Relaxed structures from a DFT study of CH3CH2NCH2 adsorbed on Al-terminated Ni2Al3(10-11)

They can include metastable forms and reference structures, such as a clean host or a free molecule. Learned potentials proposed many of the starting structures, and made any amorphous part.

A slab (Al60C3H7NNi30), relaxed in rev-vdW-DF2 with the first 50 atoms held:
101
Lattice="11.7163 0 0 -5.5533 10.3166 0 0 0 27.5" pbc="T T F"
Al 5.361 1.13 6
Al 1.908 3.193 6
Al -1.546 5.256 6
Al 6.716 7.32 6
Al 3.262 9.383 6
Al 2.685 0.572 6.108
Al 8.154 1.882 6.054
Al -0.769 2.635 6.108
Al 4.7 3.946 6.054
Al 7.493 4.698 6.108
Al 1.246 6.009 6.054
Al 4.039 6.762 6.108
Al -2.208 8.072 6.054
Al 0.585 8.825 6.108
Al 6.055 10.136 6.054
Ni 9.837 0.777 7.418
Ni 6.383 2.841 7.418
Ni 2.929 4.904 7.418
Ni -0.524 6.967 7.418
Ni -3.978 9.031 7.418
Ni 7.162 0.221 7.528
Ni 3.708 2.284 7.528
Ni 0.254 4.348 7.528
Ni -3.2 6.411 7.528
Ni 5.063 8.474 7.528
Al 2.598 0.427 8.839
Al -0.856 2.49 8.839
Al 7.407 4.553 8.839
Al 3.953 6.617 8.839
Al 0.499 8.68 8.839
Al 5.391 1.179 8.892
Al 8.184 1.932 8.946
Al 1.937 3.243 8.892
Al 4.73 3.995 8.946
Al -1.517 5.306 8.892
Al 1.276 6.059 8.946
Al 6.746 7.369 8.892
Al -2.178 8.122 8.946
Al 3.292 9.433 8.892
Al 6.085 10.185 8.946
Ni 7.074 0.074 10.257
Ni 3.62 2.138 10.257
Ni 0.166 4.201 10.257
Ni -3.287 6.264 10.257
Ni 4.975 8.328 10.257
Ni 0.945 1.582 10.366
Ni 9.207 3.645 10.366
Ni 5.753 5.708 10.366
Ni 2.299 7.771 10.366
Ni -1.155 9.835 10.366
Al 4.643 3.879 11.642
Al 1.198 5.921 11.626
Al -2.261 7.984 11.636
Al 2.607 0.454 11.702
Al 5.414 1.234 11.742
Al 8.1 1.797 11.659
Al -0.846 2.495 11.72
Al 7.426 4.603 11.738
Al -1.489 5.343 11.747
Al 0.534 8.723 11.731
Al 3.338 9.495 11.701
Al 6.021 10.044 11.658
Al 1.951 3.273 11.783
Al 3.973 6.66 11.751
Al 6.758 7.415 11.793
Ni -1.236 9.676 13.127
Ni 0.823 1.372 13.249
Ni 6.432 2.916 13.238
Ni 9.099 3.487 13.18
Ni 5.632 5.553 13.237
Ni -0.498 7.035 13.227
Ni 2.161 7.563 13.196
Ni -3.914 9.119 13.219
Ni 9.902 0.832 13.317
Ni 2.962 4.962 13.277
Al 3.038 9.466 14.328
Al 5.453 1.045 14.427
Al 4.543 3.637 14.412
Al -1.663 5.303 14.445
Al 1.02 5.68 14.392
Al -2.296 7.936 14.439
Al 2.764 0.611 14.453
Al 8.052 1.736 14.479
Al -0.727 2.754 14.471
Al 1.907 3.139 14.497
Al 7.456 4.664 14.549
Al 3.97 6.747 14.539
Al 6.88 7.234 14.524
Al 0.529 8.767 14.544
Al 5.899 9.797 14.474
N 5.943 8.346 15.884
C 4.677 7.629 16.235
H 3.957 8.299 16.743
H -3.987 9.056 16.751
H 4.926 6.828 16.963
C 6.722 8.749 17.089
H -0.171 0.478 17.261
H 6.855 7.858 17.729
C 6.081 9.884 17.879
H 5.078 9.617 18.241
H -5.015 10.136 18.752

A slab (Al60C3H7NNi30), relaxed in rev-vdW-DF2 with the first 50 atoms held:
101
Lattice="11.7163 0 0 -5.5533 10.3166 0 0 0 27.5" pbc="T T F"
Al 5.361 1.13 6
Al 1.908 3.193 6
Al -1.546 5.256 6
Al 6.716 7.32 6
Al 3.262 9.383 6
Al 2.685 0.572 6.108
Al 8.154 1.882 6.054
Al -0.769 2.635 6.108
Al 4.7 3.946 6.054
Al 7.493 4.698 6.108
Al 1.246 6.009 6.054
Al 4.039 6.762 6.108
Al -2.208 8.072 6.054
Al 0.585 8.825 6.108
Al 6.055 10.136 6.054
Ni 9.837 0.777 7.418
Ni 6.383 2.841 7.418
Ni 2.929 4.904 7.418
Ni -0.524 6.967 7.418
Ni -3.978 9.031 7.418
Ni 7.162 0.221 7.528
Ni 3.708 2.284 7.528
Ni 0.254 4.348 7.528
Ni -3.2 6.411 7.528
Ni 5.063 8.474 7.528
Al 2.598 0.427 8.839
Al -0.856 2.49 8.839
Al 7.407 4.553 8.839
Al 3.953 6.617 8.839
Al 0.499 8.68 8.839
Al 5.391 1.179 8.892
Al 8.184 1.932 8.946
Al 1.937 3.243 8.892
Al 4.73 3.995 8.946
Al -1.517 5.306 8.892
Al 1.276 6.059 8.946
Al 6.746 7.369 8.892
Al -2.178 8.122 8.946
Al 3.292 9.433 8.892
Al 6.085 10.185 8.946
Ni 7.074 0.074 10.257
Ni 3.62 2.138 10.257
Ni 0.166 4.201 10.257
Ni -3.287 6.264 10.257
Ni 4.975 8.328 10.257
Ni 0.945 1.582 10.366
Ni 9.207 3.645 10.366
Ni 5.753 5.708 10.366
Ni 2.299 7.771 10.366
Ni -1.155 9.835 10.366
Al 1.183 5.947 11.649
Al -2.257 8.011 11.645
Al 8.129 1.802 11.653
Al 1.979 3.324 11.671
Al 4.67 3.848 11.655
Al 7.435 4.55 11.719
Al 3.977 6.664 11.714
Al 6.788 7.404 11.735
Al 0.485 8.697 11.715
Al 5.992 10.034 11.664
Al 2.648 0.473 11.762
Al 5.434 1.202 11.792
Al -0.844 2.558 11.77
Al -1.511 5.367 11.777
Al 3.303 9.48 11.768
Ni 0.845 1.429 13.04
Ni 3.001 5.007 13.201
Ni 5.665 5.537 13.164
Ni 2.185 7.598 13.219
Ni -3.945 9.097 13.203
Ni 9.907 0.839 13.264
Ni 6.422 2.921 13.301
Ni 9.117 3.397 13.337
Ni -0.466 7.06 13.287
Ni -1.344 9.65 13.342
Al 1.981 3.161 14.279
Al 7.906 1.469 14.386
Al 7.581 4.835 14.44
Al 1.122 5.72 14.43
Al 6.63 7.354 14.41
Al -2.444 7.691 14.383
Al 0.671 9.019 14.425
Al 5.115 1.206 14.489
Al 4.581 3.808 14.477
Al -1.445 5.152 14.475
Al 4.053 6.768 14.497
Al 3.365 9.32 14.463
Al 6 9.975 14.566
Al 2.389 0.551 14.707
Al -0.673 2.503 14.688
N 0.833 0.412 16.097
C 0.071 1.666 16.437
H -4.07 8.909 16.919
H 0.705 2.377 16.998
H 10.951 1.383 17.109
C -4.431 9.89 17.284
H 3.11 0.354 17.692
H 6.342 9.697 17.829
C 2.159 0.179 18.222
H 1.819 1.138 18.639
H -3.193 9.814 19.061

A slab (Al60C3H7NNi30), relaxed in rev-vdW-DF2 with the first 50 atoms held:
101
Lattice="11.7163 0 0 -5.5533 10.3166 0 0 0 27.5" pbc="T T F"
Al 5.361 1.13 6
Al 1.908 3.193 6
Al -1.546 5.256 6
Al 6.716 7.32 6
Al 3.262 9.383 6
Al 2.685 0.572 6.108
Al 8.154 1.882 6.054
Al -0.769 2.635 6.108
Al 4.7 3.946 6.054
Al 7.493 4.698 6.108
Al 1.246 6.009 6.054
Al 4.039 6.762 6.108
Al -2.208 8.072 6.054
Al 0.585 8.825 6.108
Al 6.055 10.136 6.054
Ni 9.837 0.777 7.418
Ni 6.383 2.841 7.418
Ni 2.929 4.904 7.418
Ni -0.524 6.967 7.418
Ni -3.978 9.031 7.418
Ni 7.162 0.221 7.528
Ni 3.708 2.284 7.528
Ni 0.254 4.348 7.528
Ni -3.2 6.411 7.528
Ni 5.063 8.474 7.528
Al 2.598 0.427 8.839
Al -0.856 2.49 8.839
Al 7.407 4.553 8.839
Al 3.953 6.617 8.839
Al 0.499 8.68 8.839
Al 5.391 1.179 8.892
Al 8.184 1.932 8.946
Al 1.937 3.243 8.892
Al 4.73 3.995 8.946
Al -1.517 5.306 8.892
Al 1.276 6.059 8.946
Al 6.746 7.369 8.892
Al -2.178 8.122 8.946
Al 3.292 9.433 8.892
Al 6.085 10.185 8.946
Ni 7.074 0.074 10.257
Ni 3.62 2.138 10.257
Ni 0.166 4.201 10.257
Ni -3.287 6.264 10.257
Ni 4.975 8.328 10.257
Ni 0.945 1.582 10.366
Ni 9.207 3.645 10.366
Ni 5.753 5.708 10.366
Ni 2.299 7.771 10.366
Ni -1.155 9.835 10.366
Al -2.251 7.998 11.649
Al 6.011 10.042 11.629
Al 2.615 0.446 11.715
Al 5.426 1.257 11.698
Al 8.101 1.786 11.652
Al -0.84 2.52 11.706
Al 4.639 3.861 11.688
Al 7.412 4.573 11.696
Al -1.492 5.354 11.749
Al 1.2 5.905 11.659
Al 3.962 6.619 11.71
Al 3.321 9.467 11.742
Al 1.971 3.263 11.803
Al 6.775 7.405 11.784
Al 0.516 8.737 11.754
Ni 9.119 3.49 13.131
Ni 2.196 7.597 13.141
Ni 9.859 0.846 13.225
Ni 0.824 1.39 13.159
Ni 6.457 2.931 13.249
Ni 5.652 5.535 13.225
Ni 2.993 4.949 13.301
Ni -0.473 7.022 13.26
Ni -3.926 9.125 13.3
Ni -1.28 9.653 13.277
Al 5.611 0.984 14.324
Al -1.46 5.172 14.447
Al -2.391 7.728 14.418
Al 3.118 9.437 14.423
Al 5.843 9.855 14.393
Al 2.729 0.698 14.454
Al 8.1 1.778 14.496
Al -0.803 2.598 14.483
Al 1.732 3.239 14.53
Al 7.584 4.791 14.45
Al 1.176 5.84 14.483
Al 4.051 6.861 14.458
Al 6.684 7.315 14.496
Al 4.652 3.749 14.553
Al 0.573 8.736 14.57
N 2.679 2.119 15.879
C 3.94 2.839 16.236
H 1.082 1.013 16.697
H 4.651 2.151 16.738
H 3.706 3.64 16.964
C 1.937 1.609 17.071
H 0.762 3.395 17.468
H 2.6 0.914 17.62
C 1.412 2.689 18.009
H 2.224 3.256 18.485
H 0.817 2.224 18.809

A slab (Al60C3H7NNi30), relaxed in rev-vdW-DF2 with the first 50 atoms held:
101
Lattice="11.7163 0 0 -5.5533 10.3166 0 0 0 27.5" pbc="T T F"
Al 5.361 1.13 6
Al 1.908 3.193 6
Al -1.546 5.256 6
Al 6.716 7.32 6
Al 3.262 9.383 6
Al 2.685 0.572 6.108
Al 8.154 1.882 6.054
Al -0.769 2.635 6.108
Al 4.7 3.946 6.054
Al 7.493 4.698 6.108
Al 1.246 6.009 6.054
Al 4.039 6.762 6.108
Al -2.208 8.072 6.054
Al 0.585 8.825 6.108
Al 6.055 10.136 6.054
Ni 9.837 0.777 7.418
Ni 6.383 2.841 7.418
Ni 2.929 4.904 7.418
Ni -0.524 6.967 7.418
Ni -3.978 9.031 7.418
Ni 7.162 0.221 7.528
Ni 3.708 2.284 7.528
Ni 0.254 4.348 7.528
Ni -3.2 6.411 7.528
Ni 5.063 8.474 7.528
Al 2.598 0.427 8.839
Al -0.856 2.49 8.839
Al 7.407 4.553 8.839
Al 3.953 6.617 8.839
Al 0.499 8.68 8.839
Al 5.391 1.179 8.892
Al 8.184 1.932 8.946
Al 1.937 3.243 8.892
Al 4.73 3.995 8.946
Al -1.517 5.306 8.892
Al 1.276 6.059 8.946
Al 6.746 7.369 8.892
Al -2.178 8.122 8.946
Al 3.292 9.433 8.892
Al 6.085 10.185 8.946
Ni 7.074 0.074 10.257
Ni 3.62 2.138 10.257
Ni 0.166 4.201 10.257
Ni -3.287 6.264 10.257
Ni 4.975 8.328 10.257
Ni 0.945 1.582 10.366
Ni 9.207 3.645 10.366
Ni 5.753 5.708 10.366
Ni 2.299 7.771 10.366
Ni -1.155 9.835 10.366
Al 8.124 1.809 11.645
Al 4.675 3.86 11.648
Al 1.989 3.319 11.671
Al 7.428 4.548 11.713
Al 1.174 5.936 11.655
Al 3.983 6.661 11.714
Al -2.267 8.013 11.655
Al 0.481 8.703 11.719
Al 3.302 9.487 11.736
Al 5.994 10.031 11.666
Al 2.653 0.468 11.77
Al 5.442 1.214 11.777
Al -0.839 2.556 11.761
Al -1.517 5.355 11.793
Al 6.783 7.402 11.769
Ni 0.858 1.422 13.038
Ni 9.882 0.839 13.206
Ni 2.987 5.017 13.2
Ni 5.654 5.525 13.216
Ni 2.19 7.614 13.162
Ni 6.439 2.937 13.286
Ni 9.134 3.391 13.341
Ni -0.473 7.04 13.304
Ni -3.96 9.125 13.27
Ni -1.332 9.639 13.342
Al 1.847 3.245 14.279
Al 7.931 1.492 14.381
Al 4.507 3.7 14.429
Al 7.624 4.869 14.421
Al -2.458 7.656 14.387
Al 0.664 8.968 14.44
Al 3.334 9.322 14.411
Al 5.222 1.17 14.475
Al -1.362 5.074 14.492
Al 1.184 5.842 14.476
Al 4.037 6.776 14.498
Al 6.606 7.382 14.461
Al 5.936 10.016 14.58
Al 2.522 0.604 14.687
Al -0.64 2.371 14.702
N -0.027 0.943 16.102
C 1.437 0.871 16.437
H 9.771 1.068 16.945
H 1.744 1.774 17.001
H 1.612 0.004 17.099
C 10.809 0.908 17.297
H 5.083 9.064 17.464
H -0.652 1.77 17.943
C 5.306 9.932 18.105
H 6.286 9.774 18.574
H 4.552 9.964 18.906

A slab (Al60C3H7NNi30), relaxed in rev-vdW-DF2 with the first 50 atoms held:
101
Lattice="11.7163 0 0 -5.5533 10.3166 0 0 0 27.5" pbc="T T F"
Al 5.361 1.13 6
Al 1.908 3.193 6
Al -1.546 5.256 6
Al 6.716 7.32 6
Al 3.262 9.383 6
Al 2.685 0.572 6.108
Al 8.154 1.882 6.054
Al -0.769 2.635 6.108
Al 4.7 3.946 6.054
Al 7.493 4.698 6.108
Al 1.246 6.009 6.054
Al 4.039 6.762 6.108
Al -2.208 8.072 6.054
Al 0.585 8.825 6.108
Al 6.055 10.136 6.054
Ni 9.837 0.777 7.418
Ni 6.383 2.841 7.418
Ni 2.929 4.904 7.418
Ni -0.524 6.967 7.418
Ni -3.978 9.031 7.418
Ni 7.162 0.221 7.528
Ni 3.708 2.284 7.528
Ni 0.254 4.348 7.528
Ni -3.2 6.411 7.528
Ni 5.063 8.474 7.528
Al 2.598 0.427 8.839
Al -0.856 2.49 8.839
Al 7.407 4.553 8.839
Al 3.953 6.617 8.839
Al 0.499 8.68 8.839
Al 5.391 1.179 8.892
Al 8.184 1.932 8.946
Al 1.937 3.243 8.892
Al 4.73 3.995 8.946
Al -1.517 5.306 8.892
Al 1.276 6.059 8.946
Al 6.746 7.369 8.892
Al -2.178 8.122 8.946
Al 3.292 9.433 8.892
Al 6.085 10.185 8.946
Ni 7.074 0.074 10.257
Ni 3.62 2.138 10.257
Ni 0.166 4.201 10.257
Ni -3.287 6.264 10.257
Ni 4.975 8.328 10.257
Ni 0.945 1.582 10.366
Ni 9.207 3.645 10.366
Ni 5.753 5.708 10.366
Ni 2.299 7.771 10.366
Ni -1.155 9.835 10.366
Al 4.639 3.87 11.617
Al 2.597 0.431 11.708
Al 5.404 1.224 11.745
Al 8.09 1.789 11.655
Al -0.838 2.506 11.694
Al 7.418 4.576 11.696
Al -1.486 5.354 11.743
Al 1.204 5.934 11.652
Al 3.965 6.65 11.728
Al -2.278 7.983 11.66
Al 3.346 9.501 11.694
Al 6.013 10.041 11.679
Al 1.955 3.284 11.784
Al 6.749 7.403 11.815
Al 0.542 8.725 11.762
Ni 9.117 3.499 13.119
Ni 9.872 0.889 13.234
Ni 0.841 1.407 13.218
Ni 6.44 2.897 13.231
Ni 5.63 5.511 13.169
Ni -1.261 9.654 13.154
Ni 2.985 4.99 13.291
Ni -0.502 7.034 13.26
Ni 2.203 7.579 13.281
Ni -3.968 9.103 13.303
Al 4.521 3.57 14.349
Al 2.988 9.552 14.315
Al 2.778 0.648 14.449
Al 5.514 1.007 14.423
Al -1.623 5.271 14.442
Al 1.052 5.707 14.43
Al 8.105 1.811 14.512
Al -0.745 2.731 14.457
Al 1.888 3.172 14.496
Al 7.498 4.678 14.454
Al 4.105 6.83 14.499
Al -2.341 7.905 14.48
Al 5.893 9.992 14.512
Al 6.804 7.19 14.569
Al 0.502 8.747 14.592
N 5.36 7.494 15.939
C 5.404 8.97 16.198
H 5.878 4.748 16.746
H 4.466 9.297 16.691
H 4.114 5.063 16.814
H 6.218 9.162 16.93
C 5.088 5.31 17.271
C 5.35 6.807 17.267
H 6.317 7.015 17.761
H 4.573 7.304 17.877
H 5.061 4.95 18.311
